With r2SCAN meta-GGA, we obtain for Am2 O16 Zr7 in R-3 a mean Bader charge on americium atoms of 1.67 e, a mean Bader charge on zirconium atoms of 2.66 e and a mean Bader charge on oxygen atoms of -1.37 e.